When a neutral Pt vacancy (VPt) (8-fold site) in YPt₃Ga₄ (space group No. 123) (pure-element reservoirs, 32-atom supercell) is calculated with DFT-r2SCAN, the energy of formation is 2.2 eV.
We ran PET-MAD-S 1.6 (machine-learned potential) on neutral antisite N on the C sublattice (NC) (site 1 of 2) in Zr₅C₄N (space group No. 71) (pure-element reservoirs, 30-atom supercell) and found that its energy of formation is -2.1 eV.
We ran DFT-r2SCAN on a neutral O vacancy (VO) (next to 3 Ga and 1 Zn) in MgZnGa₄O₈ (space group No. 12) (pure-element reservoirs, 28-atom supercell) and found that its energy of formation is 5.1 eV.
We ran r2SCAN+D3(BJ) on a neutral Se interstitial in K2B2Se7 (space group P-1) (44-atom cell, from the pure elements) (remark: doubtful: it includes the strain energy of another functional's geometry) and found that its energy of formation is 0.9 eV.
We ran DFT-r2SCAN on a neutral Ge vacancy (VGe) (site 3 of 3) in Ge₅Se₆ (space group No. 12) (in the germanium-rich limit, using a cell of 33 atoms) (remark: doubtful: it includes the strain energy of another functional's geometry) and found that its energy of formation is 0.2 eV.
We ran DFT-HSE06 on a neutral Ga vacancy (VGa) (site 3 of 4) in In₄Ga₄As₃Sb₅ (space group No. 1) (pure-element reservoirs, 32-atom supercell) (remark: doubtful: it includes the strain energy of another functional's geometry) and found that its energy of formation is 3.1 eV.
When a neutral Zr vacancy (VZr) (site 1 of 3) in Hf₂Zr₅C₇ (space group No. 166) (pure-element reservoirs, 42-atom supercell) is calculated with PET-OMat-S (machine-learned potential), the energy of formation is 8.9 eV.
When a neutral Se vacancy (VSe) in Li₂MnSnSe₄ (space group No. 82) (pure-element reservoirs, 32-atom supercell) is calculated with MACE-MPA-0 (machine-learned potential), the energy of formation is 1.8 eV.
When a neutral In vacancy (VIn) (site 3 of 3) in InGaSb₂ (space group No. 6) (pure-element reservoirs, 24-atom supercell) is calculated with DFT-HSE06 (remark: doubtful), the energy of formation is 2.8 eV.
When a neutral Mo vacancy (VMo) (site 4 of 4) in TaWMo₄P₆ (space group No. 1) (pure-element reservoirs, 36-atom supercell) is calculated with DFT-HSE06 (remark: doubtful: it includes the strain energy of another functional's geometry), the energy of formation is 2.2 eV.
When neutral antisite Ga on the Te sublattice (GaTe) (site 1 of 6) in In₆GaTe₆Se (space group No. 8) (pure-element reservoirs, 42-atom supercell) is calculated with DFT (LDA) (remark: doubtful: it includes the strain energy of another functional's geometry), the energy of formation is 0.7 eV.
We ran AM05 on a neutral interstitial Cu atom (Cuᵢ) in CsCaMnCl₆ (space group No. 5) (pure-element reservoirs, 27-atom supercell) (remark: doubtful: it includes the strain energy of another functional's geometry) and found that its energy of formation is 0.1 eV.
When a neutral Au interstitial in YAu2Al3 (space group P6/mmm) (54-atom cell, from the pure elements) is calculated with MACE-MPA-0 (machine-learned potential), the energy of formation is -0.2 eV.
We ran DFT-PBEsol on a neutral La vacancy in LaInOSe2 (space group Aem2) (30-atom cell, from the pure elements) (remark: doubtful) and found that its energy of formation is 10.7 eV.
When a neutral Ga-on-In antisite in ScInGa2N4 (space group R-3m) (32-atom cell, from the pure elements) is calculated with DFT-PBEsol, the energy of formation is -0.6 eV.
When neutral antisite Pt on the Sn sublattice (PtSn) (site 1 of 2) in Sn₄PtSe₁₀ (space group No. 164) (pure-element reservoirs, 45-atom supercell) is calculated with mBEEF (remark: doubtful: it includes the strain energy of another functional's geometry), the energy of formation is -0.7 eV.